optB86b-vdW run on bilayer of PtSSe (Se-Pt-S from the bottom) on H-MoTe2 midway between AbA BcA and AbA CaB stacking, site letters run upward, cations lowercase and anions uppercase, layers constrained to equal in-plane lattice constants (remark: not checked against measurements; sensitive to the choice of valence shells) finished: energy relative to AbA BcA stacking = 23.29 meV per unit cell, interlayer spacing between the facing atomic planes = 3.356 Å